Simulation summary

CdCl₂ [C2/m]; PBEsol+D3(BJ); calculated maximum gap around the Fermi energy 3.322 eV; calculated E_LUMO − E_HOMO 3.322 eV [experiment: CdCl2 (phase not stated): band gap = 6.7 eV (35 K, approximate, onset of interband transition above exciton peak, reflectance)]
CoFe₂ [R32], neutral Fe antisite on the Co site, 24-atom cell, Fe-rich; MACE-MPA-0 (machine-learned potential); formation enthalpy 0.43 eV
(100)-oriented NiCoSi₄ surface [P4/nmm], 5.6 Å film; DFT-LDA; electronic density of states near the Fermi level (within about 0.2 eV) 0.451 states/eV per atom
ordered W₀.₅Mo₀.₅O₂ [P6̄m2], neutral Mo vacancy, 24-atom cell; r2SCAN meta-GGA (remark: doubtful); M_tot per cell 0.125 μ_B; highest spin moment of any atom 0.020 μ_B